First-principles data

Crystal	Space group	Case	Method	Average outward relaxation of the first-neighbor shell around the defect [Å]	Maximum change in position of a host atom [Å]
Ba2H6CoO6	P2_1/c	neutral vacancy on the H sublattice (site 3 of 3), supercell of 30 atoms	DFT-PBE	0.177	0.515
ordered Zr0.5Ti0.5N	R-3m	neutral Zr-on-Ti antisite, supercell of 28 atoms	DFT (LDA)	0.060	0.061
ordered Ge0.5Si0.5O2	P-42_1m	neutral Ge-on-Si antisite, supercell of 24 atoms	DFT-PBEsol	0.066	0.083
HfFeGe	P31m	neutral vacancy on the Ge sublattice (next to 6 Fe and 3 Hf), supercell of 27 atoms	DFT-PBEsol	-0.140	0.597
ordered Ge1.25Si0.75C	Pm	neutral Si-on-C antisite (site 3 of 4), supercell of 24 atoms	DFT-PBE	0.239	0.343
GaInAsSb	R3m	neutral As vacancy, 28-atom cell	DFT-PBE	-0.225	0.473
Ti3CN2	Immm	neutral vacancy on the Ti sublattice (site 2 of 2), supercell of 30 atoms	DFT-PBEsol	0.069	0.084
InGaAl2O6	Cm	neutral O vacancy (site 2 of 6), 30-atom cell	DFT-PBE	-0.155	0.454
TiNbC2	P4/mmm	neutral Ti-on-Nb antisite, supercell of 32 atoms	DFT-PBEsol	-0.022	0.024
Ti3C2Si	P63/mmc	neutral C vacancy, 48-atom cell	DFT-PBEsol	0.058	0.068
MoVS2Te2	P3m1	neutral vacancy on the Te sublattice (next to 3 Mo), supercell of 24 atoms	PBE+D3(BJ)	-0.062	0.080
MnP-type PdSi	Pnma	neutral Si vacancy, 32-atom cell	DFT-PBE	0.007	0.101